{"formula": "antiperovskite Y3InC", "xc": "r2SCAN+rVV10", "average C_abs/V of a small sphere in water (λ = 400–700 nm) [μm² per μm³]": 11.4}
{"formula": "BaZnAsF", "sg": "P4/nmm", "xc": "r2SCAN meta-GGA", "theoretical density [g/cm³]": 5.75, "decomposition energy ΔE_d (compound minus competing phases) [meV per atom]": -25, "cohesive energy per atom [eV atom⁻¹]": 3.93}
{"formula": "KAg2VO4", "sg": "I-42m", "xc": "r2SCAN meta-GGA", "net magnetization [Bohr magnetons per atom]": 0.0}
{"formula": "La2SiO4Te", "sg": "Pbcm", "xc": "r2SCAN meta-GGA", "theoretical density [g/cm³]": 6.12, "decomposition energy ΔE_d (compound minus competing phases) [meV per atom]": -30, "cohesive energy per atom [eV atom⁻¹]": 6.51}
{"formula": "Pt3CuAl8", "sg": "R-3m", "case": "wavelength: 532, thickness: 10", "xc": "r2SCAN meta-GGA", "smallest eigenvalue of the plasma frequency tensor [eV]": 6.93, "principal plasma energy ratio ħω_p,mid/ħω_p,max": 1, "reflectivity R(λ = 532 nm) [%]": 70, "quasi-static Q_LSPR (−ε_1/ε_2) at 532 nm": 1.54, "L* value": 89, "a* (+ red, − green)": -1}
{"formula": "ZrNb2", "sg": "I4/mmm", "xc": "linear response in PBEsol", "total EPC strength": 1.39}
{"formula": "fluorite-type PtAl2", "xc": "r2SCAN meta-GGA", "net magnetization [Bohr magnetons per atom]": 0.0}
{"formula": "Ti2CP", "sg": "P63/mmc", "xc": "GGA-PBEsol", "lowest Γ-point optical vibrational wavenumber [cm⁻¹]": 154, "highest zone-centre vibrational wavenumber excluding the longitudinal-optical (LO) shift [cm⁻¹]": 590}
{"formula": "Ac3IrPt2Sn3", "sg": "P-62m", "xc": "r2SCAN meta-GGA", "atomic volume [Å³ per atom]": 25}
{"formula": "SrGa2I4", "sg": "Cmcm", "xc": "r2SCAN+rVV10", "net magnetization [Bohr magnetons per atom]": 0.0}
{"formula": "Li2Ba2SiH2", "sg": "P-3m1", "xc": "HSE06+D3", "theoretical minimum direct band gap [eV]": 0.99, "theoretical density [g/cm³]": 3.74}
{"formula": "CeRuH3", "sg": "Pm-3m", "xc": "r2SCAN meta-GGA", "atomic volume [Å³ per atom]": 10}